[HSE06//r2SCAN+rVV10] initially bare rutile TiO2(110), after replacing 0.9 O per nm² by S, reaction O(surface) + H2S(g) → S(surface) + H2O(g), surface area of 1.15 nm² per cell (remark: not checked against measurements; sensitive to the slab's thickness): mean energy of reaction for building up this coverage from zero = 0.70 eV
[r2SCAN+rVV10] Si(111):F with one F on every top-layer Si atom, plus 3.5 adsorbed F per nm², reaction 1/2 F2(g) → F(surface), surface area of 1.15 nm² per cell (remark: this method missed its lab check on metals; a rebuilt layer, which a real surface needn't reach): mean energy of reaction for building up this coverage from zero = -3.83 eV, average ΔE of reaction over the coverage range from 1.7 per nm² to the present coverage = -4.22 eV
[rev-vdW-DF2//r2SCAN+rVV10] asymmetric-dimer Si0.5Ge0.5(100)-p(2×2) dosed from the pristine state to 6.5 adsorbed O per nm², reaction H2O(g) → O(surface) + H2(g), surface area of 1.23 nm² per cell (remark: r2SCAN+rVV10 missed its lab check on metals; a rebuilt layer, which a real surface needn't reach; one random arrangement of the alloy): mean energy of reaction for building up this coverage from zero = -1.58 eV
[HSE06//r2SCAN+rVV10] rearranged form of fluorinated α-Al2O3(1-102), with terminal F and bridging F, after replacing 4.9 O per nm² by 2 F each, reaction O(surface) + 2 HF(g) → 2 F(surface) + H2O(g), surface area of 1.22 nm² per cell (remark: not checked against measurements; a rebuilt layer, which a real surface needn't reach): mean energy of reaction for building up this coverage from zero = -1.43 eV, average ΔE of reaction over the coverage range from 3.3 per nm² to the present coverage = -1.29 eV
[rev-vdW-DF2//r2SCAN+rVV10] iridium (100) surface, bare before adsorption, with 0.9 × 10¹⁴ Cl atoms/cm² adsorbed, reaction 1/2 Cl2(g) → Cl(surface), surface area of 1.18 nm² per cell (remark: r2SCAN+rVV10 missed its lab check): mean energy of reaction for building up this coverage from zero = -2.07 eV
[HSE06//r2SCAN+rVV10] initially adsorbate-free β-Ga2O3(010) surface in a rearranged configuration, with O atoms replaced at an areal density of 7.3 nm⁻², each by 2 F, reaction O(surface) + 2 HF(g) → 2 F(surface) + H2O(g), surface area of 1.37 nm² per cell (remark: not checked against measurements; a rebuilt layer, which a real surface needn't reach): average ΔE of reaction over the coverage range from 5.1 per nm² to the present coverage = -1.44 eV
[RPBE//r2SCAN+rVV10] niobium (110) surface, bare before adsorption, with 19.6 × 10¹⁴ S atoms/cm² adsorbed, reaction H2S(g) → S(surface) + H2(g), surface area of 0.92 nm² per cell (remark: r2SCAN+rVV10 missed its lab check; a rebuilt layer, which a real surface needn't reach): mean energy of reaction for building up this coverage from zero = -1.77 eV
[RPBE//r2SCAN+rVV10] initially bare Co(0001), after adsorbing 6.3 Cl per nm², reaction Cl(g) → Cl(surface), 0.63 nm² cell (remark: r2SCAN+rVV10 missed its lab check): mean energy of reaction for building up this coverage from zero = -3.14 eV
[RPBE//r2SCAN+rVV10] initially bare NiSi(010) surface (Pnma, shortest axis b) at an adsorbed N coverage of 10.6 nm⁻², reaction N(g) → N(surface), surface area of 1.13 nm² per cell (remark: not checked against measurements; a rebuilt layer, which a real surface needn't reach; the starting surface has a lower form): mean energy of reaction for building up this coverage from zero = -5.34 eV
[rev-vdW-DF2//r2SCAN+rVV10] initially bare CoSi2(111), ending in a Si-Co-Si trilayer, after adsorbing 3.6 I per nm², reaction 1/2 I2(g) → I(surface), 1.10 nm² cell (remark: not checked against measurements): mean energy of reaction for building up this coverage from zero = -1.44 eV, average ΔE of reaction over the coverage range from 0.9 per nm² to the present coverage = -1.44 eV
[r2SCAN+rVV10] initially bare 4H-SiC(11-20) slab + 7.5 Br nm⁻², reaction Br(g) → Br(surface), surface area of 1.07 nm² per cell (remark: this method missed its lab check on metals): mean energy of reaction for building up this coverage from zero = -3.07 eV
[rev-vdW-DF2//r2SCAN+rVV10] Ge(100)-(2×1):Cl (one Cl on each dimer atom) with 0.8 Cl per nm² replaced by F, reaction Cl(surface) + 1/2 F2(g) → F(surface) + 1/2 Cl2(g), surface area of 1.28 nm² per cell (remark: r2SCAN+rVV10 missed its lab check on metals): mean energy of reaction for building up this coverage from zero = -1.46 eV
[rev-vdW-DF2//r2SCAN+rVV10] H/NbN(100) with 1.3 H atoms nm⁻² adsorbed on the originally clean surface, reaction H(g) → H(surface), surface area of 0.78 nm² per cell (remark: not checked against measurements): mean energy of reaction for building up this coverage from zero = -2.38 eV
[rev-vdW-DF2//r2SCAN+rVV10] ruthenium (10-10) surface, bare before adsorption, with 4.4 × 10¹⁴ I atoms/cm² adsorbed, reaction 1/2 I2(g) → I(surface), surface area of 0.92 nm² per cell (remark: r2SCAN+rVV10 missed its lab check; r2SCAN+rVV10's magnetism here may be an artefact): mean energy of reaction for building up this coverage from zero = -2.47 eV, average ΔE of reaction over the coverage range from 2.2 per nm² to the present coverage = -2.49 eV
[r2SCAN+rVV10] rearranged bare-surface C54-TiSi2(001) with 11.5 O atoms per nm² adsorbed, reaction O(g) → O(surface), surface area of 1.57 nm² per cell (remark: not checked against measurements; a rebuilt layer, which a real surface needn't reach; r2SCAN+rVV10's magnetism here may be an artefact): mean energy of reaction for building up this coverage from zero = -7.04 eV
[r2SCAN+rVV10] initially bare GaAs(110), after adsorbing 8.9 O per nm², reaction O(g) → O(surface), 1.35 nm² cell (remark: this method missed its lab check on metals; a rebuilt layer, which a real surface needn't reach): mean energy of reaction for building up this coverage from zero = -5.42 eV
[r2SCAN+rVV10] palladium (111) surface, bare before adsorption, with 22.9 × 10¹⁴ O atoms/cm² adsorbed, reaction 1/2 O2(g) → O(surface), surface area of 0.79 nm² per cell (remark: this method missed its lab check; a rebuilt layer, which a real surface needn't reach; its electronic state is in doubt; r2SCAN+rVV10's magnetism here may be an artefact): mean energy of reaction for building up this coverage from zero = -0.83 eV, average ΔE of reaction over the coverage range from 15.3 per nm² to the present coverage = -0.64 eV
[HSE06//r2SCAN+rVV10] GaN(0001), with NH2 on three in four of the top Ga atoms and NH3 on the rest, after replacing 2.9 NH2 per nm² by Br, reaction NH2(surface) + HBr(g) → Br(surface) + NH3(g), 1.05 nm² cell (remark: not checked against measurements; a rebuilt layer, which a real surface needn't reach; the polar slab has an unscreened field): mean energy of reaction for building up this coverage from zero = -1.20 eV, average ΔE of reaction over the coverage range from 1.0 per nm² to the present coverage = -1.17 eV
[HSE06//r2SCAN+rVV10] initially bare MgO (100) (2.8 nm⁻² O → S), reaction O(surface) + 1/2 S2(g) → S(surface) + 1/2 O2(g), surface area of 1.41 nm² per cell (remark: not checked against measurements): mean energy of reaction for building up this coverage from zero = 1.88 eV
[r2SCAN+rVV10] hydroxylated cubic bixbyite Y2O3(111) (initial bridging OH density 3.1 nm⁻²) at an adsorbed HCl coverage of 0.5 nm⁻², reaction HCl(g) → HCl(surface, split or whole), surface area of 1.94 nm² per cell (remark: not checked against measurements): mean energy of reaction for building up this coverage from zero = -2.96 eV
[r2SCAN+rVV10] tungsten (110) surface, bare before adsorption, with 14.2 × 10¹⁴ Br atoms/cm² adsorbed, reaction 1/2 Br2(g) → Br(surface), surface area of 0.85 nm² per cell (remark: this method missed its lab check; a rebuilt layer, which a real surface needn't reach): mean energy of reaction for building up this coverage from zero = -1.66 eV, average ΔE of reaction over the coverage range from 10.6 per nm² to the present coverage = -0.18 eV
[rev-vdW-DF2//r2SCAN+rVV10] initially bare Ag(100), after adsorbing 18.1 F per nm², reaction HF(g) → F(surface) + 1/2 H2(g), 1.33 nm² cell (remark: r2SCAN+rVV10 missed its lab check; a rebuilt layer, which a real surface needn't reach): mean energy of reaction for building up this coverage from zero = 0.42 eV
[RPA@PBEsol//r2SCAN+rVV10] AlN(10-10), with one NH2 on each top Al and one H on each top N, after replacing 1.1 NH2 per nm² by Br, reaction NH2(surface) + HBr(g) → Br(surface) + NH3(g), 0.93 nm² cell (remark: not checked against measurements): mean energy of reaction for building up this coverage from zero = -0.96 eV
[rev-vdW-DF2//r2SCAN+rVV10] initially bare In0.5Ga0.5As(110), after adsorbing 8.2 Cl per nm², reaction 1/2 Cl2(g) → Cl(surface), 1.46 nm² cell (remark: r2SCAN+rVV10 missed its lab check on metals; a rebuilt layer, which a real surface needn't reach; the alloy is an ordered stand-in): mean energy of reaction for building up this coverage from zero = -1.66 eV, average ΔE of reaction over the coverage range from 5.5 per nm² to the present coverage = -1.44 eV
[RPBE//r2SCAN+rVV10] initially bare Rh(100), after adsorbing 13.9 H per nm², reaction 1/2 H2(g) → H(surface), 1.15 nm² cell (remark: r2SCAN+rVV10 missed its lab check; r2SCAN+rVV10's magnetism here may be an artefact): mean energy of reaction for building up this coverage from zero = -0.32 eV, average ΔE of reaction over the coverage range from 10.5 per nm² to the present coverage = -0.27 eV
[rev-vdW-DF2//r2SCAN+rVV10] α-cristobalite SiO2(101) slab with 4.9 surface F per nm² plus 2 F in place of each of 2.5 O per nm², reaction O(surface) + 2 HF(g) → 2 F(surface) + H2O(g), surface area of 1.63 nm² per cell (remark: not checked against measurements): average ΔE of reaction over the coverage range from 1.8 per nm² to the present coverage = -0.85 eV
[RPBE//r2SCAN+rVV10] SnO2(110) (rutile), originally bare, carrying 9.3 adsorbed H per nm², reaction 1/2 H2(g) → H(surface), surface area of 1.29 nm² per cell (remark: not checked against measurements; a rebuilt layer, which a real surface needn't reach; sensitive to the slab's thickness): mean energy of reaction for building up this coverage from zero = -0.59 eV, average ΔE of reaction over the coverage range from 6.2 per nm² to the present coverage = -0.30 eV
[r2SCAN+rVV10] initially bare Ta(110), after adsorbing 4.3 O per nm², reaction 1/2 O2(g) → O(surface), 0.92 nm² cell (remark: this method missed its lab check): mean energy of reaction for building up this coverage from zero = -5.40 eV, average ΔE of reaction over the coverage range from 3.3 per nm² to the present coverage = -5.29 eV
[r2SCAN+rVV10] O/ZrN(100) with 2.4 O atoms nm⁻² adsorbed on the originally clean surface, reaction O(g) → O(surface), surface area of 0.84 nm² per cell (remark: not checked against measurements; a rebuilt layer, which a real surface needn't reach): mean energy of reaction for building up this coverage from zero = -6.51 eV
[rev-vdW-DF2//r2SCAN+rVV10] β-phase Si3N4(10-10) with 4.5 nm⁻² NH2 and 4.5 nm⁻² NH, with 0.8 nm⁻² NH2 exchanged for F, reaction NH2(surface) + HF(g) → F(surface) + NH3(g), surface area of 1.32 nm² per cell (remark: not checked against measurements): mean energy of reaction for building up this coverage from zero = -1.06 eV
[rev-vdW-DF2//r2SCAN+rVV10] clean (100) surface of cubic TaN after uptake of 7.8 O atoms/nm², reaction O(g) → O(surface), surface area of 0.77 nm² per cell (remark: not checked against measurements; a rebuilt layer, which a real surface needn't reach; r2SCAN+rVV10's magnetism here may be an artefact; the starting surface has a lower form): mean energy of reaction for building up this coverage from zero = -7.21 eV
[r2SCAN+rVV10] gold (100) surface, bare before adsorption, with 5.9 × 10¹⁴ S atoms/cm² adsorbed, reaction 1/2 S2(g) → S(surface), surface area of 1.34 nm² per cell (remark: this method missed its lab check; a rebuilt layer, which a real surface needn't reach): mean energy of reaction for building up this coverage from zero = -1.27 eV, average ΔE of reaction over the coverage range from 3.0 per nm² to the present coverage = -1.01 eV